Calculated properties

| crystal | system | theory | remark | ⁷¹Ga quadrupole coupling constant (C_Q) [MHz] | electric field gradient asymmetry parameter |
|---|---|---|---|---|---|
| amorphous oxide of In and Ga in the atomic ratio 3:1 | Ga atom (with a share of the trapped electrons; neighbours O at 1.82, 1.88 and 2.00 Å; H at 1.55 Å; nearest metal Ga at 2.76 Å; 1.55 Å from the defect) at an O vacancy holding one H (charge -1; as H on metal; the missing O was bonded to 1 In and 2 Ga; nearest metals Ga at 1.7 Å, Ga at 1.9 Å, In at 2.0 Å, In at 3.2 Å and Ga at 3.2 Å) | LAK on r2SCAN geometries | such values missed their lab check; a learned potential made the glass; it may ionize in a larger cell; metals trap two of the electrons, and in HSE06 such forms are almost never as stable as charge +1 | -32.4 | 0.71 |